Simulation summary

MgZn3O4 (C2/m), (001) surface, 11.1 Å film / r2SCAN / electron affinity 4.0 eV
Cd2HgSe2Te(11-20) (P3m1), 6.6 Å film / HSE06 / IP 5.8 eV